DFT results

When a single Ta adatom on bare β-Si3N4(0001) is calculated with r²SCAN+rVV10 (remark: the surface is metastable, as it has a lower form), the shortest distance to an N atom at the most stable adsorption site is 2.03 Å, the adatom height at the lowest-energy site, relative to the outermost atom of the clean surface is 0.19 Å, the atoms-in-molecules (AIM) charge at the lowest-energy site is 1.90 e and the adatom local spin magnetic moment, magnitude, by Hirshfeld analysis at the energetically most favourable site is 0.94 μ_B. When a single Y atom adsorbed on clean GaN(10-10) is calculated with r²SCAN+rVV10 (remark: the adatom is metastable, as it's lower once it enters or rearranges the surface), the shortest distance to an N atom at the most stable adsorption site is 2.18 Å, the adatom height at the lowest-energy site, relative to the outermost atom of the clean surface is 1.67 Å, the atoms-in-molecules (AIM) charge at the lowest-energy site is 1.54 e and the adatom local spin magnetic moment, magnitude, by Hirshfeld analysis at the energetically most favourable site is 0.01 μ_B. We ran PBEsol on a single Mo atom adsorbed on the Rh(111) surface at 1/4 ML N coverage (remark: the added element's arrangement is assumed) and found that its shortest distance to an N atom at the most stable adsorption site is 1.76 Å, its adatom height at the lowest-energy site, relative to the outermost atom of the clean surface is 0.93 Å, its atoms-in-molecules (AIM) charge at the lowest-energy site is 1.29 e and its adatom local spin magnetic moment, magnitude, by Hirshfeld analysis at the energetically most favourable site is 0.00 μ_B. When single Ge adatom, θ-TaN(0001) with full NH coverage in place of the next N is calculated with rev-vdW-DF2 (remark: an idealized termination), the shortest distance to an N atom at the most stable adsorption site is 2.01 Å, the adatom height at the lowest-energy site, relative to the outermost atom of the clean surface is 0.32 Å, the atoms-in-molecules (AIM) charge at the lowest-energy site is 1.07 e and the adatom local spin magnetic moment, magnitude, by Hirshfeld analysis at the energetically most favourable site is 0.00 μ_B. When a single Ni atom adsorbed on clean ZrN(100) is calculated with r²SCAN+rVV10 (remark: the program warned about an electronic state), the shortest distance to an N atom at the most stable adsorption site is 1.83 Å, the adatom height at the lowest-energy site, relative to the outermost atom of the clean surface is 1.62 Å, the atoms-in-molecules (AIM) charge at the lowest-energy site is -0.58 e and the adatom local spin magnetic moment, magnitude, by Hirshfeld analysis at the energetically most favourable site is 0.88 μ_B.